First-principles data

Crystal & Case & Functional & Remark & E$_{seg}$ relative to a substitutional site in bulk NiAl (negative if bound) [eV] \\
\hline
Co_Al substitutional defect at the Σ9 (221)[1$\bar{1}$0] symmetric tilt GB in NiAl (CsCl type) & Al substitutional site, 1.7 Å off the boundary plane, 1 solute/0.74 nm² & r²SCAN & not checked against measurements & -0.07 \\
Ta substituting for Ni at the coincidence interface of NiAl(110) with bcc Ta(110) & substituting on the most compressed Ni site, one solute atom per 0.70 nm², matched at 2:3 surface cells, rotated by 0°, Ta strained by 0.1% and 0.1% & r²SCAN & not checked against measurements; an idealized interface, with no sites tried inside the Ta & 0.06 \\